Calculated properties

Compound  Space group  System  Functional  Remark  Result
an N vacancy with added H near the interface of pseudomorphic Al0.25Ga0.75N on GaN(0001)  -  1.6 Å into the Al0.25Ga0.75N from interface 2, the N face, (000-1), of GaN against Al0.25Ga0.75N  HSE06  one site in one model; shallow levels aren't counted; the passivant doesn't stay bonded at the defect  thermodynamically stable charge state for E_F at the GaN valence band maximum 2 e; q(E_F = E_CBM), GaN 0.00 e
single aluminum adatom on a bare TiC(100) surface  -  -  RPBE  the same calculation in r2SCAN+rVV10 missed its lab check on metal adatoms  adsorption energy relative to the free atom (negative = bound) -2.330 eV
monoclinic hafnia  -  vacancy on the O sublattice next to a Zr-on-Hf substitution, charge +1, spin 1/2, on the O site with 3 Hf at a mean 2.08 Å, about C1 symmetry, nucleus: O with 4 Hf at 2.11 to 2.31 Å, 4.39 Å from the atom with the most spin  HSE06  -  isotropic ¹⁷O HFCC -12.2 MHz; A_dip(¹⁷O) (A∥ = A_iso + 2A_dip) -4.17 MHz; ¹⁷O quadrupole coupling constant -0.74 MHz; quadrupole asymmetry parameter 0.80; spin-up minus spin-down electron count in the atom's Voronoi cell 0.065 electrons; spin-up minus spin-down s occupation in the atom's PAW sphere 0.001 electrons
HCOOH* → COOH* + H* on EtCp-precovered Ir(111) (1.9 EtCp/nm²)  -  1.61 nm² of surface per periodic cell  rev-vdW-DF2  this method missed its lab check on clean surfaces' barriers; any barrier to entering the layer is left out  saddle-point energy with respect to the gaseous reactant -0.06 eV
pseudomorphic Ti on bare cubic TaN(100)  -  -  RPBE  the same calculation in r2SCAN+rVV10 missed its lab check on wetting; depends on the slab's thickness, as the crystal is unstable; a layer relaxed to another structure in this method; includes a change of the substrate itself; a soft, vacancy-free slab, unlike the real crystal  layer-resolved formation energy per atom, ML 2, relative to unstrained bulk metal -0.14 eV
H interstitial in amorphous Sn-Zn-O (Sn:Zn = 1:1)  -  N = 155 atoms, sample 6  r2SCAN  a learned potential made the glass; not checked against measurements  average site energy over all O sites, referenced to the lowest-energy configuration found, q = +1 0.88 eV; spread (standard deviation) of the site energies over all O sites, charge state +1 0.33 eV
Zn₄SeS₃  #215  Ir-on-Zn substitution, chemically ordered alloy  r2SCAN  the spin is unsure  number of unpaired electrons in the +2 charge state 1; number of unpaired electrons in the 0 charge state 3; number of unpaired electrons in the -1 charge state 2; number of unpaired electrons in the -2 charge state 1; Ir local moment for q = +2 (PAW sphere) 0.50 μB; Ir local moment for q = 0 (PAW sphere) 1.78 μB
ScAl  #221  V_Sc–B complex, B adjacent to 4 Al and 3 Sc  r2SCAN  -  d_min(B-Al) 2.16 angstrom; d_min(B-Sc) 2.69 angstrom; off-centre distance of boron from the closest ideal scandium site (vacated) 1.30 angstrom
Zr-doped stepped Rh(211) (one substitutional dopant in the top plane)  -  -  rev-vdW-DF2  this method missed its lab check on pure metals  substitution energy of Zr for Rh relative to bulk Zr and bulk Rh -2.60 eV; E_seg (vs. equivalent site 4.5 Å deep, negative when this site is preferred) -0.65 eV
fifth transition state in the aqueous cleavage of the Si-N bond of Si(NH2)F2-NHSiH3 (a cluster model of silicon nitride) by HF2⁻ with NH4⁺  -  3 further explicit waters, etchant at 1 mol/L, its parts already together, associative path; at this point: Si-N breaks  B3LYP-D4/C-PCM  -  imaginary-mode frequency ν_i (magnitude) 62 cm-1
amorphous SiOₓ with x = 1.75 (modelled as Si40O70)  -  reaction Si-O + HBr → Si-Br + H-O of one molecule with one Si-O bond, at one 1.64 Å bond picked for a low product, with the attacked Si bonded to 4 O, and the leaving O to 2 Si at an angle of 128° to the bond  rev-vdW-DF2 on r2SCAN+rVV10 geometries  not checked against measurements; the glass is a bond-switching model  reactant complex energy with respect to the isolated molecule and the empty glass 0.00 eV
α-cristobalite SiO2(101) with 4.9 NH2 per nm²  -  etch step (*O)SiF3 + HCl(g) → *OH + SiClF3(g) (HCl breaking the last Si-O back bond; once the site has reacted with 2 HF), 1.63 nm² cell  r2SCAN+rVV10  the surface is metastable, as it has a lower form; charges from the smooth valence density  Bader effective charge of the reacting Si atom at the reaction's saddle point 3.25 e; Bader effective charge of the reacting O atom at the reaction's saddle point -1.55 e; Bader effective charge of the reacting Cl atom at the reaction's saddle point -0.68 e; Bader effective charge of the reacting H atom at the reaction's saddle point 0.62 e
wurtzite-type ZnO with lithium substituted on 4.17% and scandium on 4.17% of the cation sites  -  σ = 0, Zn₄₄Li₂Sc₂O₄₈ SQS (one configuration), homogeneous P reversal, wurtzite → h-BN-like → inverted wurtzite  LDA  not checked against measurements  ferroelectric switching barrier 94.2 meV per formula unit; energy difference between the reversed and initial states at fixed dopant positions -0.2 meV per formula unit; c-axis spontaneous polarization, half the polarization change on switching 86.8 μC/cm2
Nb_4 on fully CH₃-terminated Si(111) (one CH₃ on each top Si atom)  -  unreacted on the surface  rev-vdW-DF2  the same calculation in r2SCAN+rVV10 missed its lab check; may include a change of the surface itself; rests on an intact structure that is metastable against reacting with the surface  E(heaped or upright) − E(flat-lying) -0.49 eV
amorphous InGaZnO₄ quenched at 3 K/ps  -  O atom (bonded to 1 In, 1 Ga and 1 Zn; to 1 In, 1 Ga and 2 Zn without the defect; 3.34 Å from the defect) at an O vacancy with one H 2.2 Å away (charge -1; as H on metal; the missing O was bonded to 1 In, 1 Ga and 2 Zn; the metals nearest to the vacant site are Ga at 1.7 Å, Zn at 1.8 Å, Zn at 2.3 Å, In at 2.4 Å and Zn at 2.9 Å)  r2SCAN  not checked against measurements; a learned potential made the glass; metals trap two of the electrons, and in HSE06 such forms are almost never as stable as charge +1; without the cell's charged background, about 0.2 eV higher per unit of positive charge; with the core hole its sign may differ  initial-state O 1s core-level binding energy shift relative to the O average in the defect-free film -0.19 eV; O 1s binding energy shift in the initial-state approximation, relative to the same atom without the defect -0.55 eV
bare (110) surface of NiAl  -  ordered monolayer of the phosphonic acid C11H23O3P (R-PO(OH)2 → RPO3H* + ½ H2, R = undec-10-enyl), molecules packed at 3.46 per nm², 2 to a cell  rev-vdW-DF2  this kind of calculation missed its lab check; such changes were mostly too negative  WF shift vs. uncoated substrate -1.43 eV
As-doped 2H-MoS₂ (P63/mmc) with 1.56% of S sites substituted (5.8×10²⁰ cm⁻³)  -  bulk layered compound, periodic impurities in the neutral charge state, lattice vectors from r2SCAN+rVV10 before doping, SOC off  HSE06 on r2SCAN+rVV10 geometries  this method missed its lab check  calculated band gap change of the undoped host at the same hole concentration in a jellium background -0.048 eV; hole effective mass from the plasma frequency (undoped host in jellium, same p) 0.764 m₀; unscreened plasma energy of the undoped host at the same hole concentration with a jellium background 1.02 eV
H-adsorbed NbN(100) (θ = 10.3 H/nm², initially adsorbate-free surface)  -  removal of one surface atom as NbH(g), simulation cell with a 0.78 nm² cross-section parallel to the surface  RPBE//r2SCAN+rVV10  not checked against measurements; a rebuilt layer, which a real surface needn't reach; an upper bound  lowest removal energy found among the sites, with any ligands supplied by the surface 6.93 eV
P_Si near the Si₂N₂O/Si(001) interface  -  z = 3.5 Å into Si, with z = 0 at interface 1  HSE06  one site in one model; shallow levels aren't counted; includes a wider rearrangement of the stack  stable charge q for E_V ≤ E_F ≤ E_C of Si 1 e
gaseous TiCl2(NEt2)  -  name: dichloro(diethylamido)titanium  binary-encounter-Bethe (BEB) theory on G0W0 levels//ωB97X-D3(BJ)  not checked against measurements  maximum of the total ionization cross section σ_ion(E) for electron collisions 24.5 Å²; electron ionization (EI) cross-section peak energy 73 eV
cubic gallium(III) phosphide  -  H interstitial next to a Si-on-Ga substitution, charge +1, spin 1/2, about C3v symmetry, nucleus: P with 4 Ga at 2.34 to 2.36 Å, 3.56 Å from the atom with the most spin, mean of 3 alike  r2SCAN on HSE06 geometries  this charge is never the stable one  spin-up minus spin-down electron count in the atom's Voronoi cell 0.014 electrons
Pt on Si's site near the interface of pseudomorphic Si0.75Ge0.25 on Si(001)  -  2.1 Å into the Si0.75Ge0.25 from interface 1, at a site bonded to 4 Si, Fermi level at the VBM of Si0.75Ge0.25, against fcc Pt and Si  HSE06  one site in one model; a hybrid's energy for a metal is a doubtful reference; not checked against measurements  E_form(q = +2) 0.48 eV; E_form(q = +1) 0.29 eV; E_form(q = 0) 0.29 eV; E_form(q = -1) 0.94 eV; E_form(q = -2) 1.90 eV
amorphous In-Ga oxide (In:Ga = 1:5)  -  13 non-hydroxyl O atoms (those within 4 Å of the defect) at interstitial H (charge -1; as a hydroxyl; nearest metals Ga at 2.6 Å, Ga at 2.6 Å, Ga at 2.8 Å, Ga at 2.8 Å and In at 3.0 Å)  r2SCAN  not checked against measurements; a learned potential made the glass; the structure isn't a minimum in HSE06; metals trap two of the electrons, and in HSE06 such forms are almost never as stable as charge +1; includes a lasting rearrangement of the glass; without the cell's charged background, about 0.2 eV higher per unit of positive charge  average defect-induced change in the initial-state O 1s binding energy of the same atoms 0.15 eV
wurtzite aluminum nitride  -  Au-on-Al substitution, charge 0, spin 1, about C1 symmetry, nucleus: Al with 4 N at 1.86 to 1.89 Å, 3.25 Å from the atom with the most spin  HSE06  the isotropic part lacks core polarization  isotropic ²⁷Al HFCC -8.01 MHz; b(²⁷Al) = (A_∥ − A_iso)/2 0.26 MHz
3C-SiC (F-43m) with Be on 1.56% of the Si sites (7.6×10²⁰ cm⁻³)  -  periodic array of neutral dopants, at the undoped r2SCAN lattice, site symmetry 3m, no spin-orbit coupling  LAK on r2SCAN geometries  not checked against measurements; another form is close in energy, and other methods may prefer it  Be contribution to the conduction band minimum 0.3 %; conduction band edge spin splitting (minority minus majority) 0.001 eV
Al₈SbAs₇  #216  Ir-on-Al substitution, ordered-alloy host, Wyckoff position 16e, coordinated by 3 As and 1 Sb (mean bond length 2.49 Å)  r2SCAN  this charge state isn't settled  Bader charge on Ir for defect charge state q = 0 -0.39 e
InAl₃P₄  #215  O-on-P substitution, chemically ordered alloy  r2SCAN with HSE06 band edges  the host's gap may be too narrow; this method missed its lab check  trap level E_t − E_v (+/-) 1.48 eV; trap depth E_c − E_t (+/-) 0.92 eV
hexagonal gallium(III) nitride  -  Ge-on-Ga substitution next to a Fe-on-Ga substitution, charge +1, spin 5/2, about Cs symmetry, nucleus: Ga with 4 N at 1.95 Å, 3.19 Å from the atom with the most spin  DD-PBE0 on HSE06 geometries  -  ⁶⁹Ga quadrupole coupling constant 2.58 MHz; spin-up minus spin-down electron count in the atom's Voronoi cell 0.011 electrons
alpha-aluminum oxide  #167  Mo-on-Al substitution, charge +1, spin 1, about C1 symmetry, nucleus: Al with 6 O at 1.85 to 1.97 Å, 3.27 Å from the atom with the most spin  HSE06  the isotropic part lacks core polarization  ²⁷Al principal hyperfine constant A_ii (smallest in magnitude) 5.76 MHz; aluminum-27 A-tensor principal value ranked second by magnitude 5.97 MHz; largest-magnitude principal component of A(²⁷Al) 8.28 MHz
amorphous indium gallium zinc oxide with an atomic ratio of In:Ga:Zn = 2:3:1  -  Ga atom (bonded to 4 O; 3.81 Å from the defect) at an O vacancy holding one H (charge -1; as H on metal; the missing O was bonded to 1 In, 2 Ga and 1 Zn; nearest metals In at 1.6 Å, Ga at 2.0 Å, Ga at 2.1 Å, Zn at 2.7 Å and Ga at 3.5 Å)  HSE06 on r2SCAN geometries  such values missed their lab check; a learned potential made the glass; it may ionize in a larger cell; metals trap two of the electrons, and in HSE06 such forms are almost never as stable as charge +1  NQCC C_Q for Ga-71 -16.0 MHz
Re at the Cu(111)/TaN(0001) coincidence interface with N-terminated WC-type TaN  -  solute on the most compressed Cu site, one per 0.66 nm², 4:3 cell match, 30° rotation, TaN strain -0.6% and -0.6%  r2SCAN  not checked against measurements; an idealized interface, with no sites tried inside the TaN  ΔE_seg (bulk Cu substitutional reference, negative = exothermic segregation) 0.44 eV
titanium  #194  freestanding NW (wire axis ∥ [21̄1̄0], D = 0.87 nm), 10-atom repeat unit  RPBE on rescaled r2SCAN geometries  functionals differ widely on its moments  N(E_F) 1.34 states/(eV atom)